DFT results

Ca4OS3 [Pmn21] (+1.2% shear strain between [100] and [010]) was studied in r2SCAN meta-GGA, where its lowest optical phonon frequency at Γ (imaginary shown as negative) equals 44.21 cm⁻¹.
Ga4AlP4Sb [Imm2] (-2% biaxial strain in the (001) plane) was studied in r2SCAN meta-GGA, where its lowest optical phonon frequency at Γ (imaginary shown as negative) equals 64.80 cm⁻¹.